DFT results

RbCu2AgTeSe (space group Cm) by DFT-LDA → ΔE_f -0.27 eV per atom
SrHg3Ga (space group I4mm), uniaxial strain ε = +1.5% along [100] by HSE → density of electronic states g(E) within roughly 0.2 eV on either side of the Fermi level 0.384 states/eV per atom, strain energy per atom 1.236 meV atom⁻¹, uniaxial stress σ (positive in tension) 0.826 GPa